compound, system, functional, remark, most stable defect charge state with the Fermi energy at the valence-band maximum of GaN [e], stable charge state at the CBM of GaN [e]
V_O + N near the Al2SiO5/GaN(0001) interface, "0.8 Å into the amorphous Al2SiO5 from interface 1, the Ga face, (0001), of GaN against Al2SiO5", TASK, one site in one model; shallow levels aren't counted, 2, -1
Fe replacing Ga near the interface of Si3N4 on the polar GaN surfaces, "3.2 Å into the GaN from interface 1, the Ga face, (0001), of GaN against Si3N4", TASK, one site in one model; shallow levels aren't counted, 0.00, -1